Simulation summary

hydroxylated m-ZrO$_{2}$($\bar{1}$11) surface (4.5 bridging OH/nm²), reaction O-H* + HfCl4 → O-HfCl3* + HCl at a full inhibitor layer of trimethoxy(propyl)silane (bound by Si(nPr)(OMe)3 + H* → SiC5H13O2* + CH4O; 2.3 per nm²), less one molecule per cell,, 1.33 nm² supercell by optB88-vdW//r2SCAN+rVV10 (remark: not checked against measurements) → reaction energy before product desorption, relative to the separated reactants -2.32 eV, reaction energy between isolated reactants and isolated products -1.84 eV
the reaction NH2* + O* → NH* + OH* on N/Ti-terminated TiN(100) by rev-vdW-DF2 (remark: not checked against measurements) → reaction energy at infinite separation of the adsorbed species 0.64 eV
(111) surface of silicon with one H atop every top-layer Si atom, etch step (*Si)SiH2F → *SiH + SiHF(g) (SiHF leaving), 1.15 nm² surface cell by ωB97M-V//r2SCAN+rVV10 with a CCSD(T) cluster correction (remark: r2SCAN+rVV10 missed its lab check on desorption) → ΔE$_{rxn}$ (to separated products) 2.32 eV
*Mo(CH$_{2}$CHCHCH$_{2}$) → *Mo(CH$_{2}$CHCCH$_{2}$) + *H over Mo(110) by optB88-vdW//rev-vdW-DF2 (remark: this method puts whole depositions too far uphill; a bond is so stretched that an adsorbate may be little more than its pieces) → reaction energy at infinite separation of the adsorbed species -0.14 eV